Q: What does r2SCAN+rVV10 give for the reaction MoCl5 → MoCl4* + Cl* at a full inhibitor layer of acetic acid (bound by AcOH + OH* → C2H3O2* + H2O; 3.8 per nm²) on model Ru native oxide: disordered RuO₂ overlayer on Ru(0001), 3.8 OH per nm² (1.57 nm² surface unit cell) (remark: not checked against measurements; one patch of a glass that a learned potential made; other bonds change too)?
A: The apparent activation energy relative to the separated reactants is -1.59 eV and the ΔETS, inhibited minus uninhibited surface, each at its best site is 0.66 eV.

Task: estimate the r2SCAN+rVV10 result for the reaction Si-O + HBr → Si-Br + H-O of one molecule with one Si-O bond in amorphous Si₂N₂O network (at one 1.63 Å bond picked for a low transition state and for a low product, with the attacked Si bonded to 3 O and 1 N, and the leaving O to 2 Si at an angle of 120° to the bond, in the product) (remark: a learned potential made the glass; the attacked bond doesn't fully break).
Answer: Si–O distance (attacked atom to leaving atom) 1.88 angstrom, Si–Br distance (attacked atom to the molecule's Br) 2.30 angstrom, distance of the transferred hydrogen atom from the molecule's bromine atom 2.70 angstrom and interatomic distance between the departing O and the migrating H 1.00 angstrom

Q: What does r2SCAN+rVV10 give for TiO₂ (rutile) ((001)-oriented film strained by 25% of its lattice mismatch with RuO₂, P42/mnm phase) (remark: not checked against measurements)?
A: The average length of the bonds to titanium is 1.950 angstrom, the minimum first-shell bond length R_min of Ti is 1.946 angstrom, the effective coordination number of Ti is 6, the maximum atomic displacement of Ti relative to its ideal position is 0.00 angstrom and the maximum atomic displacement of O relative to its ideal position is 0.01 angstrom.

Task: estimate the r2SCAN+rVV10 result for the band of the wag of BH2 bonded to Ge and Si (one mode per cell) at the reacting site after the step BH3(g) + H* → BH2* + H2(g) (at a surface Ge atom next to Si) on Si(001)-(2×1):H surface (2.4 nm² supercell) (remark: not checked against measurements; this method's intensities are noisy on Si and Ge, and weak ones by twofold or more; the product may have lower forms).
Answer: IR intensity per cell from the dynamic dipole normal to the surface 2.2 km/mol

Task: estimate the RPBE ΔSCF on r2SCAN+rVV10 geometries result for an O atom (in CO; bonded to C) of reacted COS (split into CO (on Ni) and S (on Al and Ni)) on bare (110) face of NiAl (1.08 nm⁻² coverage) (remark: its lab check passed, but had no case like this; other products may be lower).
Answer: O 1s core-level binding energy relative to EF (calibrated against one experimental peak) 532.34 eV

Q: What does DFT-r2SCAN give for an O atom (bonded to 3 Ga; 2.60 Å from the defect) at interstitial H (charge -1; as H on metal; nearest metals Ga at 1.7 Å, Zn at 1.7 Å, Ga at 2.5 Å, Zn at 2.7 Å and Ga at 3.0 Å) in amorphous In-Ga-Zn oxide (In:Ga:Zn = 1:2:1) (remark: not checked against measurements; a learned potential made the glass; usually not the lowest form at this charge; includes a lasting rearrangement of the glass; without the cell's charged background, about 0.2 eV higher per unit of positive charge; with the core hole its sign may differ)?
A: The initial-state oxygen 1s core-electron binding energy minus its mean value in the film without defects is 0.27 eV and the O 1s BE shift (initial state only, same atom, defective minus pristine) is 0.29 eV.

Q: What does PBE0-D3(BJ)//ωB97X-D3(BJ) give for gaseous ZnMe(NMe2) (name: (dimethylamido)(methyl)zinc) (remark: not checked against measurements)?
A: The ionisation energy (vertical) is 7.40 eV.

Q: What does PBE0-D3(BJ) on r2SCAN+rVV10 geometries give for the reaction Si-OH + HF → Si-F + H2O of one molecule with one Si-OH bond in non-crystalline SiO₂ with 1 mol of OH per 6 mol of Si (simulation cell Si₃₆O₇₅H₆) (one bond selected for low product energy, r = 1.6 Å, CN(attacked Si) = 4 O, CN(leaving O) = 1 H + 1 Si, angle at the leaving atom 118°) (remark: the glass is a bond-switching model; the highest of 2 saddles)?
A: The calculated Γ-point band gap of the cell at the transition state is 8.09 eV.

Task: estimate the a collision-limit estimate on ωB97M(2)//PBE0-D3(BJ) result for the gas-phase reaction BiMe2(NiPr2) → BiMe2 + NiPr2 (remark: not checked against measurements).
Answer: maximum possible log10 k∞ at 200 °C, k∞ in s⁻¹ -0.2, maximum possible log10 k∞ at 300 °C, k∞ in s⁻¹ 3.2 and maximum possible log10 k∞ at 400 °C, k∞ in s⁻¹ 5.6

Task: estimate the r2SCAN+rVV10 result for Ca and Ti co-doped wurtzite GaN (16.7% and 16.7% of cation sites, respectively) (film orientation (0001), +2% biaxial strain, single quasi-random Ga₃₂Ca₈Ti₈N₄₈ supercell, mono-domain).
Answer: clamped-ion piezoelectric constant e33 -0.80 C/m², internal-strain term of e33 2.32 C/m² and clamped-ion elastic stiffness constant c33 342 GPa

Task: estimate the transition-state theory with Eckart tunneling on r2SCAN-D4//ωB97X-D3(BJ) result for the metathesis reaction RuF₅ + Si₂H₆ → RuHF₄ + SiH₃SiH₂F in the gas phase (remark: not checked against measurements; in ωB97M-V at 300 °C it's limited by collisions, so only an upper bound; overstated, as the saddle lies below the reactants).
Answer: log10 k_HPL at 100 °C (k in cm³/molecule/s) -9.5, log10 k_HPL at 200 °C (k in cm³/molecule/s) -9.5, log10 k_HPL at 300 °C (k in cm³/molecule/s) -9.7 and log10 k_HPL at 400 °C (k in cm³/molecule/s) -10.1

Q: What does LAK ΔSCF on r2SCAN geometries give for an O atom (neighbours Zn at 1.85 Å (which has 3 O), In at 2.03 Å (4 O), In at 2.22 Å (6 O); 3.19 Å from the defect) at an O vacancy (charge +2; the missing O was bonded to 2 In and 1 Zn; nearest metals Zn at 2.0 Å, In at 2.0 Å, In at 2.6 Å, Ga at 3.1 Å and Ga at 3.2 Å) in amorphous phase of InGaZnO₄ (270 K/ps quench) (remark: not checked against measurements; a learned potential made the glass; without the cell's charged background, about 0.2 eV higher per unit of positive charge)?
A: The O 1s chemical shift in binding energy, referenced to the average of all O sites in the defect-free film is 0.08 eV.

Q: What does CCSD(T)//ωB97X-D3(BJ) give for the Cl⁻ + B(OH)⁺ ion-pair channel of gas-phase BCl(OH) under electron impact (remark: not checked against measurements)?
A: The thermochemical threshold Eth(0 K) is 9.24 eV.

Q: What does r2SCAN+rVV10 give for the reaction Hf-O + H2 → Hf-H + H-O of one molecule with one Hf-O bond in amorphous HfSiO4 (at one 1.94 Å bond picked for a low transition state and for a low product, with the attacked Hf bonded to 7 O, and the leaving O to 2 Hf at an angle of 122° to the bond) (remark: this method missed its lab check on reaction energies; a learned potential made the glass; other bonds change too; the search is unsure in glasses with a metal; the attacked bond doesn't fully break)?
A: The product-state energy with the free molecule plus empty glass as the zero of energy (negative = more stable) is 0.17 eV.

Q: What does rev-vdW-DF2 give for the band of the Si-O stretch of OH bonded to Si (mixed with the motion of the slab's own bonds; symmetric Si-O stretch of OH bonded to Si; 4 modes per cell) at the reacting site before the step O-H* + HfCl4 → O-HfCl3* + HCl on amorphous SiO₂ surface with 4.1 OH groups per nm² (1.5 nm² supercell) (remark: one small patch, and a learned potential made the glass)?
A: The mean internuclear distance r of the bonds taking part in the stretch is 1.633 angstrom.

Task: estimate the PBEsol on rescaled r2SCAN geometries result for a freestanding 0.69-nm-thick (11-20)-oriented thin film of Os (space group P6₃/mmc) (number of atomic layers: 5, T: 300 K, transport axis: [1-100]) (remark: not checked against measurements).
Answer: ballistic conductance per unit width for a Fermi level shift of -0.2 eV 6.76 G₀/nm, ballistic conductance per unit width for a Fermi level shift of -0.1 eV 7.79 G₀/nm, ballistic conductance per unit width for a Fermi level shift of +0.1 eV 8.28 G₀/nm and ballistic conductance per unit width for a Fermi level shift of +0.2 eV 7.74 G₀/nm